Calculated properties

r²SCAN gives Hf₅Sn₃Se [P6₃/mcm] a volume-normalized absorption cross section of a small nanosphere in water (400–700 nm) of 13 μm²/μm³ and a volume-normalized absorption cross section of a small nanosphere in water (700–1350 nm) of 5.4 μm²/μm³. r2SCAN+rVV10 predicts that SbH₄PO₄F₆ [C2/c] has a conduction-band effective mass of 0.94 mₑ. r2SCAN+rVV10 predicts that LaPtSb [P6₃/mmc] has an unscreened Drude plasma energy of 1.86 eV, a smallest principal Drude plasma energy ħω_p of 1.17 eV, a first (lowest) plasmon energy of 12.65 eV, a solar absorptance of an opaque sample of 53 %, a luminous transmittance T_lum for a 10 nm thin film of 33 % and a spectral extent of optical hyperbolicity of 0.00 eV. r2SCAN+U+rVV10 gives CoU₂F₁₀·8H₂O [P2₁/c] an energy above the convex hull of 0.0 meV per atom, a crystallographic density D_x of 4.31 g/cc and an energy of formation including the spin-orbit interaction of -2.002 eV atom⁻¹. As measured, it has a density of 4.16 g/cm³ (monoclinic).